Computed values

Compound & Space group & System & Functional & Remark & γ$_{surf}$ [J m-2] \\
\hline
AuCu$_{2}$ & I4/mmm & (110) surface plane, film thickness 4.3 Å & N12 & doubtful: it includes the strain energy of another functional's geometry & 1.15 \\
LaY4Al5 & P4/mmm & (101) surface, 10.6 Å film & PET-OMat-S (machine-learned potential) & - & 1.11 \\
Nb5Ru & P4/mmm & (110) surface, 9.1 Å film & r2SCAN+D3(BJ) & - & 2.89 \\
HgSe & Pmn2$_{1}$ & (110) surface plane, film thickness 7.8 Å & PET-OMat-S (machine-learned potential) & doubtful: the cells may differ in a second way, such as a distortion that only some of them made, so their differences needn't come from the stated change & -0.04 \\
TiV$_{5}$ & C2/m & (110) surface plane, film thickness 3.6 Å & PET-OMat-S (machine-learned potential) & - & 2.36 \\
MoPd2 & Cmcm & (100) surface, 8.2 Å film & DFT (LDA) & doubtful: it includes the strain energy of another functional's geometry & 2.89 \\
YIr$_{3}$ & C2/m & (100) surface plane, film thickness 8.6 Å & r2SCAN+rVV10 & - & 2.41 \\
TiVC & I4$_{1}$md & (110) surface plane, film thickness 6.4 Å & DFT-r2SCAN & - & 2.22 \\
ScPdAu4 & C2/m & (010) surface, 12.9 Å film & DFT-r2SCAN & - & 1.21 \\
TaMn$_{2}$Si & Fm$\bar{3}$m & (110) surface plane, film thickness 6.2 Å & DFT-r2SCAN & doubtful: it includes the strain energy of another functional's geometry & 2.17 \\
Sn$_{3}$O$_{4}$ & Pbam & (100) surface plane, film thickness 18.2 Å & vdW-DF-C09 & doubtful: it includes the strain energy of another functional's geometry & 0.48 \\
CsRbSb2S4 & C2 & (100) surface, 19.7 Å film & vdW-DF-C09 & doubtful: it includes the strain energy of another functional's geometry & 0.33 \\
Lu2Zr2O7 & C2/m & (110) surface, 10.9 Å film & DFT-HSE06 & - & 1.20 \\
Ga3Al2PSb4 & R3m & (11-20) surface, 8.5 Å film & DFT-HSE06 & doubtful: it includes the strain energy of another functional's geometry & 0.52 \\
AgHg$_{2}$InS$_{4}$ & Cm & (010) surface plane, film thickness 10.3 Å & DFT (LDA) & doubtful: it includes the strain energy of another functional's geometry & 0.41 \\
Mg8Bi & I4/mmm & (101) surface, 12.1 Å film & DFT-PBEsol & - & 0.72 \\
Mn$_{5}$Rh & P$\bar{6}$2m & (10$\bar{1}$0) surface plane, film thickness 3.8 Å & DFT-PBEsol & doubtful: the cells may differ in a second way, such as a distortion that only some of them made, so their differences needn't come from the stated change & 2.91 \\
FeCo$_{4}$Pt & P6/mmm & (10$\bar{1}$0) surface plane, film thickness 6.9 Å & DFT-r2SCAN & - & 2.31 \\
Zr$_{3}$PtCu$_{2}$Al$_{3}$ & P$\bar{6}$2m & (10$\bar{1}$0) surface plane, film thickness 5.7 Å & DFT-PBEsol & - & 2.32 \\
BaBi$_{2}$O$_{6}$ & Fddd & (010) surface plane, film thickness 8.1 Å & optPBE-vdW & doubtful: it includes the strain energy of another functional's geometry & 0.79 \\
Ag4Al5 & P-1 & (100) surface, 4.0 Å film & DFT-r2SCAN & - & 1.06 \\
BaSnO$_{3}$ & R$\bar{3}$ & (11$\bar{2}$0) surface plane, film thickness 5.7 Å & HSE12 & doubtful: it includes the strain energy of another functional's geometry & 0.65 \\
Ti$_{2}$VC$_{3}$ & I4/mmm & (100) surface plane, film thickness 4.5 Å & MACE-MPA-0 (machine-learned potential) & - & 3.36 \\
ZnSeF & C2 & (100) surface plane, film thickness 10.2 Å & r2SCAN+D3(BJ)-ATM & doubtful: it includes the strain energy of another functional's geometry & 0.40 \\
Ta2Ru3Al & P4/mmm & (101) surface, 11.8 Å film & TM & doubtful: it includes the strain energy of another functional's geometry & 3.46 \\
HfTi$_{2}$Si$_{2}$ & P4/mbm & (101) surface plane, film thickness 6.0 Å & DFT-HSE06 & doubtful: it includes the strain energy of another functional's geometry & 2.49 \\
Pt$_{3}$Ni$_{4}$ & R$\bar{3}$m & (11$\bar{2}$0) surface plane, film thickness 5.3 Å & PET-OMat-S (machine-learned potential) & - & 2.06 \\
delta-Pd$_{2}$Al$_{3}$ & - & (10$\bar{1}$0) surface plane, film thickness 14.6 Å & PET-OMat-S (machine-learned potential) & - & 1.65 \\
Co2NiCu2 & I4mm & (110) surface, 5.2 Å film & EAM (force field) & - & 1.81 \\
NaBaAgSnSe$_{4}$ & I$\bar{4}$ & (100) surface plane, film thickness 11.1 Å & optB88-vdW & doubtful: it includes the strain energy of another functional's geometry & 0.38 \\
CoRuP2 & P21/m & (001) surface, 11.5 Å film & DFT-r2SCAN & - & 1.71 \\
GaAlSSe$_{2}$ & Cc & (010) surface plane, film thickness 5.7 Å & DFT-r2SCAN & - & 0.38 \\